Computed values

Task: estimate the r²SCAN+rVV10 result for polar orthorhombic HfO<sub>2</sub> (space group Pca2_1) with 12.5% of the cations replaced by Sc and 12.5% by Ta (stress-free, single Hf<sub>24</sub>Sc<sub>4</sub>Ta<sub>4</sub>O<sub>64</sub> special quasirandom structure, collective polarization reversal through the nonpolar tetragonal intermediate) (remark: not checked against measurements; the tetragonal structure is distorted).
Answer: ferroelectric switching energy barrier 83.6 meV per formula unit, energy difference between the reversed and initial states at fixed dopant positions -0.6 meV per formula unit and half of the polarisation reversal 2P_s along the c-axis 54.8 μC cm⁻²

Task: estimate the r²SCAN+rVV10 result for polar orthorhombic (Pca21) HfO2 with Zr on 50% of the cation sites, with the dopants filling adjacent cation planes in turn, normal to the polar phase's c axis (stress-free, Hf16Zr16O64 cell, uniform polarization reversal with oxygen crossing the cation planes, through Pbcm) (remark: not checked against measurements).
Answer: ferroelectric switching energy barrier 148.4 meV per formula unit, energy difference between the reversed and initial states at fixed dopant positions 0.0 meV per formula unit and half of the polarisation reversal 2P_s along the c-axis 67.4 μC cm⁻²

Task: estimate the HSE06 on r²SCAN+rVV10 geometries result for wurtzite Al<sub>0.67</sub>Sc<sub>0.33</sub>N with 8.33% Ga on the cation sublattice ((0001) thin film, in-plane biaxial strain +1%, one Al<sub>28</sub>Sc<sub>16</sub>Ga<sub>4</sub>N<sub>48</sub> quasirandom supercell, homogeneous ferroelectric switching along the path through the planar h-BN-like configuration) (remark: not checked against measurements).
Answer: ferroelectric switching energy barrier 184.5 meV per formula unit

Q: What does PBEsol give for wurtzite Ga<sub>0.75</sub>Sc<sub>0.25</sub>N with 4.17% Lu on the cation sublattice (fully relaxed, one Ga<sub>34</sub>Sc<sub>12</sub>Lu<sub>2</sub>N<sub>48</sub> SQS, lowest unconstrained polarization switching pathway found for 48 f.u.) (remark: not checked against measurements)?
A: The ferroelectric switching energy barrier is 82.1 meV per formula unit.

Q: What does PBEsol give for Pca2₁ ZrO<sub>2</sub> with 6.25% Al on cation sites, compensated by vacancies on 1.56% of O sites ((111) film, 0% biaxial strain, Zr<sub>30</sub>Al<sub>2</sub>O<sub>63</sub> SQS cell, homogeneous polarization switching with polar and spacer layers interchanged) (remark: not checked against measurements)?
A: The ferroelectric switching energy barrier is 28.1 meV per formula unit, the energy difference between the reversed and initial states at fixed dopant positions is 21.5 meV per formula unit and the half of the polarisation reversal 2P_s along the c-axis is 41.0 μC cm⁻².

Task: estimate the HSE06 on r²SCAN+rVV10 geometries result for Pca2₁ HfO<sub>2</sub> with 6.25% Mg on cation sites, compensated by vacancies on 3.12% of O sites (fully relaxed, one Hf<sub>30</sub>Mg<sub>2</sub>O<sub>62</sub> SQS, lowest unconstrained polarization switching pathway found for 32 f.u.) (remark: not checked against measurements).
Answer: ferroelectric switching energy barrier 36.3 meV per formula unit

Task: estimate the r²SCAN result for wurtzite AlN with 16.7% In on the cation sublattice ((0001) film under -2% biaxial strain, one quasirandom Al<sub>40</sub>In<sub>8</sub>N<sub>48</sub> supercell, lowest of the unconstrained polarization-reversal paths found, 48 f.u. reversed) (remark: not checked against measurements).
Answer: ferroelectric switching energy barrier 102.6 meV per formula unit

Q: What does HSE06 on r²SCAN+rVV10 geometries give for polar orthorhombic (Pca21) ZrO2 with La on 3.12% of the cation sites, Ga on 3.12% of the cation sites and compensating vacancies on 1.56% of the O sites (stress-free, one quasi-random Zr30LaGaO63 cell, uniform polarization reversal with oxygen crossing the cation planes, through Pbcm) (remark: not checked against measurements)?
A: The ferroelectric switching energy barrier is 148.5 meV per formula unit.

Task: estimate the HSE06 on r²SCAN+rVV10 geometries result for wurtzite Al<sub>0.67</sub>Sc<sub>0.33</sub>N in which Be replaces 8.33% of the cations and O replaces 8.33% of the anions (fully relaxed, one Al<sub>28</sub>Sc<sub>16</sub>Be<sub>4</sub>N<sub>44</sub>O<sub>4</sub> SQS, lowest unconstrained polarization switching pathway found for 48 f.u.) (remark: not checked against measurements).
Answer: ferroelectric switching energy barrier 47.0 meV per formula unit

Task: estimate the r²SCAN result for Pca2₁ Hf<sub>0.5</sub>Zr<sub>0.5</sub>O<sub>2</sub> with 12.5% Lu on cation sites, compensated by vacancies on 3.12% of O sites (zero stress, single Hf<sub>14</sub>Zr<sub>14</sub>Lu<sub>4</sub>O<sub>62</sub> SQS, homogeneous polarization switching via Pbcm, O ions crossing the cation planes) (remark: not checked against measurements).
Answer: ferroelectric switching energy barrier 177.6 meV per formula unit, energy difference between the reversed and initial states at fixed dopant positions 15.4 meV per formula unit and half of the polarisation reversal 2P_s along the c-axis 70.9 μC cm⁻²

Q: What does r²SCAN give for polar orthorhombic (Pca21) HfO<sub>2</sub> (stress-free, uniform polarization reversal with oxygen crossing the cation planes, through Pbcm) (remark: not checked against measurements)?
A: The ferroelectric switching energy barrier is 182.0 meV per formula unit and the half of the polarisation reversal 2P_s along the c-axis is 69.3 μC cm⁻².

Task: estimate the LDA result for wurtzite AlN in which Zn replaces 18.8% of the cations and 6.25% of the N sites are left vacant for charge compensation (zero stress, single Al<sub>39</sub>Zn<sub>9</sub>N<sub>45</sub> SQS, homogeneous polarization switching via the nonpolar h-BN-like phase) (remark: not checked against measurements).
Answer: ferroelectric switching energy barrier 152.3 meV per formula unit and energy difference between the reversed and initial states at fixed dopant positions 19.1 meV per formula unit

Task: estimate the HSE06 on r²SCAN+rVV10 geometries result for wurtzite ZnO with 50% Mg on the cation sublattice ((0001) film under +3% biaxial strain, one quasirandom Zn<sub>24</sub>Mg<sub>24</sub>O<sub>48</sub> supercell, lowest of the unconstrained polarization-reversal paths found, 48 f.u. reversed) (remark: not checked against measurements; its saddle is one of uniform reversal).
Answer: ferroelectric switching energy barrier 56.2 meV per formula unit

Q: What does HSE06 on r²SCAN+rVV10 geometries give for polar orthorhombic (Pca21) HfO2 with V on 12.5% of the cation sites and compensating vacancies on 3.12% of the cation sites (stress-free, one quasi-random Hf27V4O64 cell, uniform polarization reversal with oxygen crossing the cation planes, through Pbcm) (remark: not checked against measurements)?
A: The ferroelectric switching energy barrier is 193.1 meV per formula unit.

Task: estimate the r²SCAN result for polar orthorhombic HfO<sub>2</sub> (space group Pca2_1) with 6.25% of the cations replaced by Lu and 6.25% by Ta (stress-free, single Hf<sub>28</sub>Lu<sub>2</sub>Ta<sub>2</sub>O<sub>64</sub> special quasirandom structure, collective polarization reversal through the nonpolar tetragonal intermediate) (remark: not checked against measurements).
Answer: ferroelectric switching energy barrier 79.6 meV per formula unit, energy difference between the reversed and initial states at fixed dopant positions -2.7 meV per formula unit and half of the polarisation reversal 2P_s along the c-axis 51.9 μC cm⁻²

Task: estimate the r²SCAN+rVV10 result for polar orthorhombic HfO<sub>2</sub> (space group Pca2_1) with 3.12% of the cations replaced by Gd and 3.12% by Ta (fully relaxed, one Hf<sub>30</sub>GdTaO<sub>64</sub> SQS, lowest unconstrained polarization switching pathway found for 32 f.u.) (remark: not checked against measurements).
Answer: ferroelectric switching energy barrier 58.6 meV per formula unit

Task: estimate the HSE06 on r²SCAN+rVV10 geometries result for polar orthorhombic (Pca2_1) Hf<sub>0.5</sub>Zr<sub>0.5</sub>O<sub>2</sub>, Ga on 3.12% of cation sites, Sc on 3.12% of cation sites, compensating O vacancies on 1.56% of O sites (stress-free, single Hf<sub>15</sub>Zr<sub>15</sub>GaScO<sub>63</sub> special quasirandom structure, collective polarization reversal through the nonpolar tetragonal intermediate) (remark: not checked against measurements).
Answer: ferroelectric switching energy barrier 47.6 meV per formula unit

Q: What does r²SCAN give for wurtzite Al<sub>0.67</sub>Sc<sub>0.33</sub>N with 4.17% In on the cation sublattice (zero stress, single Al<sub>30</sub>Sc<sub>16</sub>In<sub>2</sub>N<sub>48</sub> SQS, homogeneous polarization switching via the nonpolar h-BN-like phase) (remark: not checked against measurements)?
A: The ferroelectric switching energy barrier is 104.0 meV per formula unit, the energy difference between the reversed and initial states at fixed dopant positions is 2.7 meV per formula unit and the half of the polarisation reversal 2P_s along the c-axis is 111.0 μC cm⁻².

Task: estimate the r²SCAN+rVV10 result for polar orthorhombic (Pca21) HfO2 with Gd on 3.12% of the cation sites, Sc on 3.12% of the cation sites and compensating vacancies on 1.56% of the O sites (stress-free, one quasi-random Hf30GdScO63 cell, uniform polarization reversal through the tetragonal structure) (remark: not checked against measurements).
Answer: ferroelectric switching energy barrier 66.7 meV per formula unit, energy difference between the reversed and initial states at fixed dopant positions 11.3 meV per formula unit and half of the polarisation reversal 2P_s along the c-axis 50.0 μC cm⁻²

Task: estimate the r²SCAN+rVV10 result for Pca2₁ ZrO<sub>2</sub> with 3.12% Ba on cation sites, compensated by vacancies on 1.56% of O sites (-1% biaxially strained (001) film, disorder represented by a single Zr<sub>31</sub>BaO<sub>63</sub> SQS, concerted polarization flip via Pbcm as the oxygens pass between cations from one side of their plane to the other) (remark: not checked against measurements).
Answer: ferroelectric switching energy barrier 123.2 meV per formula unit, energy difference between the reversed and initial states at fixed dopant positions -0.1 meV per formula unit and half of the polarisation reversal 2P_s along the c-axis 62.0 μC cm⁻²

Task: estimate the LDA result for Pca2₁ Hf<sub>0.5</sub>Zr<sub>0.5</sub>O<sub>2</sub> with 3.12% Mg on cation sites, compensated by vacancies on 1.56% of O sites ((111) film, -3% biaxial strain, Zr<sub>16</sub>Hf<sub>15</sub>MgO<sub>63</sub> SQS cell, homogeneous polarization switching with polar and spacer layers interchanged) (remark: not checked against measurements).
Answer: ferroelectric switching energy barrier 39.2 meV per formula unit, energy difference between the reversed and initial states at fixed dopant positions 33.0 meV per formula unit and half of the polarisation reversal 2P_s along the c-axis 57.2 μC cm⁻²

Task: estimate the r²SCAN+rVV10 result for polar orthorhombic Hf<sub>0.5</sub>Zr<sub>0.5</sub>O<sub>2</sub> (space group Pca2_1) with 6.25% of the cations replaced by La and 6.25% by Ta (zero stress, single Hf<sub>14</sub>Zr<sub>14</sub>La<sub>2</sub>Ta<sub>2</sub>O<sub>64</sub> SQS, homogeneous polarization switching via Pbcm, O ions crossing the cation planes) (remark: not checked against measurements).
Answer: ferroelectric switching energy barrier 134.0 meV per formula unit, energy difference between the reversed and initial states at fixed dopant positions 0.7 meV per formula unit and half of the polarisation reversal 2P_s along the c-axis 67.8 μC cm⁻²

Task: estimate the LDA result for polar orthorhombic (Pca21) HfO2 with Sr on 3.12% of the cation sites and compensating vacancies on 1.56% of the O sites ((001) film at 0% biaxial strain, one quasi-random Hf31SrO63 cell, uniform polarization reversal with the polar and spacer layers swapping roles) (remark: not checked against measurements).
Answer: ferroelectric switching energy barrier 70.8 meV per formula unit, energy difference between the reversed and initial states at fixed dopant positions 23.2 meV per formula unit and half of the polarisation reversal 2P_s along the c-axis 52.4 μC cm⁻²

Task: estimate the PBEsol result for Te-doped polar orthorhombic ZrO<sub>2</sub> (Pca2₁) with Te on 6.25% of cation sites (stress-free, single Zr<sub>30</sub>Te<sub>2</sub>O<sub>64</sub> special quasirandom structure, collective polarization reversal through the nonpolar tetragonal intermediate) (remark: not checked against measurements).
Answer: ferroelectric switching energy barrier 54.3 meV per formula unit, energy difference between the reversed and initial states at fixed dopant positions 2.3 meV per formula unit and half of the polarisation reversal 2P_s along the c-axis 50.5 μC cm⁻²

Task: estimate the r²SCAN result for polar orthorhombic (Pca2_1) HfO<sub>2</sub>, Al on 6.25% of cation sites, Sc on 6.25% of cation sites, compensating O vacancies on 3.12% of O sites (zero stress, single Hf<sub>28</sub>Al<sub>2</sub>Sc<sub>2</sub>O<sub>62</sub> SQS cell, homogeneous polarization switching with polar and spacer layers interchanged) (remark: not checked against measurements).
Answer: ferroelectric switching energy barrier 41.8 meV per formula unit, energy difference between the reversed and initial states at fixed dopant positions 28.2 meV per formula unit and half of the polarisation reversal 2P_s along the c-axis 40.0 μC cm⁻²

Q: What does r²SCAN give for wurtzite AlN with Er on 4.17% of the cation sites (stress-free, one quasi-random Al46Er2N48 cell, uniform polarization reversal through the layered hexagonal structure) (remark: not checked against measurements)?
A: The ferroelectric switching energy barrier is 232.6 meV per formula unit, the energy difference between the reversed and initial states at fixed dopant positions is 0.0 meV per formula unit and the half of the polarisation reversal 2P_s along the c-axis is 131.5 μC cm⁻².

Q: What does LDA give for polar orthorhombic (Pca21) Hf0.5Zr0.5O2 with Al on 6.25% of the cation sites and Ta on 6.25% of the cation sites (stress-free, one quasi-random Hf14Zr14Al2Ta2O64 cell, uniform polarization reversal through the tetragonal structure) (remark: not checked against measurements; the tetragonal structure is distorted)?
A: The ferroelectric switching energy barrier is 45.5 meV per formula unit, the energy difference between the reversed and initial states at fixed dopant positions is 3.6 meV per formula unit and the half of the polarisation reversal 2P_s along the c-axis is 52.6 μC cm⁻².

Task: estimate the r²SCAN result for wz-Al<sub>0.75</sub>Sc<sub>0.25</sub>N with O impurities on 12.5% of anion lattice sites, compensated by vacancies on 4.17% of cation lattice sites (zero stress, single Al<sub>34</sub>Sc<sub>12</sub>N<sub>42</sub>O<sub>6</sub> SQS, homogeneous polarization switching via the nonpolar h-BN-like phase) (remark: not checked against measurements).
Answer: ferroelectric switching energy barrier 129.2 meV per formula unit and energy difference between the reversed and initial states at fixed dopant positions 23.6 meV per formula unit

Task: estimate the r²SCAN+rVV10 result for Ti-doped polar orthorhombic HfO<sub>2</sub> (Pca2₁) with Ti on 6.25% of cation sites (stress-free, single Hf<sub>30</sub>Ti<sub>2</sub>O<sub>64</sub> special quasirandom structure, collective polarization reversal through the nonpolar tetragonal intermediate) (remark: not checked against measurements).
Answer: ferroelectric switching energy barrier 77.6 meV per formula unit, energy difference between the reversed and initial states at fixed dopant positions 2.0 meV per formula unit and half of the polarisation reversal 2P_s along the c-axis 54.2 μC cm⁻²

Q: What does r²SCAN give for Pca2₁ HfO<sub>2</sub> with 6.25% Sm on cation sites, compensated by vacancies on 1.56% of O sites (stress-free, single Hf<sub>30</sub>Sm<sub>2</sub>O<sub>63</sub> special quasirandom structure, collective polarization reversal through the nonpolar tetragonal intermediate) (remark: not checked against measurements; the tetragonal structure is distorted)?
A: The ferroelectric switching energy barrier is 70.7 meV per formula unit, the energy difference between the reversed and initial states at fixed dopant positions is 28.6 meV per formula unit and the half of the polarisation reversal 2P_s along the c-axis is 47.0 μC cm⁻².

Q: What does r²SCAN+rVV10 give for Ce-doped polar orthorhombic Hf<sub>0.5</sub>Zr<sub>0.5</sub>O<sub>2</sub> (Pca2₁) with Ce on 6.25% of cation sites (0% biaxially strained (111) film, disorder represented by a single Hf<sub>15</sub>Zr<sub>15</sub>Ce<sub>2</sub>O<sub>64</sub> SQS, concerted polarization flip via Pbcm as the oxygens pass between cations from one side of their plane to the other) (remark: not checked against measurements)?
A: The ferroelectric switching energy barrier is 149.4 meV per formula unit, the energy difference between the reversed and initial states at fixed dopant positions is 0.0 meV per formula unit, the half of the polarisation reversal 2P_s along the c-axis is 68.5 μC cm⁻² and the spontaneous polarization P<sub>s</sub> perpendicular to the film plane is 39.9 μC cm⁻².

Task: estimate the PBEsol result for wurtzite GaN with 25% Yb on the cation sublattice (zero stress, single Ga<sub>36</sub>Yb<sub>12</sub>N<sub>48</sub> SQS, homogeneous polarization switching via the nonpolar h-BN-like phase) (remark: not checked against measurements).
Answer: ferroelectric switching energy barrier 277.5 meV per formula unit, energy difference between the reversed and initial states at fixed dopant positions 6.7 meV per formula unit and half of the polarisation reversal 2P_s along the c-axis 115.9 μC cm⁻²